Computed values

formula & system & method & remark & solute contribution to the specific grain boundary resistance [fΩ m²] & specific resistance [fΩ m²] & mean electron reflection probability [%] & Landauer–Büttiker conductance per unit area [×10¹⁵ S/m²] \\
\hline
N at the Σ9 (114)[1-10] symmetric tilt grain boundary in bcc W & interstitial, 2.35 solute atoms per nm² & PBEsol with spin–orbit coupling + Landauer transport & the same calculation in r2SCAN missed its lab check on pure metals' clean boundaries; the functionals differ widely on the added resistance; may not be converged & 0.040 & 1.63 & 56.9 & 0.3479 \\
oxygen at the symmetric [1-10] tilt boundary Σ3 (112) of fcc iridium & interstitial impurity, 5.52 impurity atoms per nm² & PBEsol with spin–orbit coupling + Landauer transport & the same calculation in r2SCAN missed its lab check on pure metals' clean boundaries; may not be converged & 0.079 & 0.681 & 56.4 & 0.8286 \\
Zn in bcc Mo (at the Σ7 (321)[-111] STGB) & Mo-site substitution, solute areal density 5.38 nm⁻² & r2SCAN + Landauer transport & this method missed its lab check on pure metals' clean boundaries; may not be converged & 0.41 & 1.18 & 58.4 & 0.4959 \\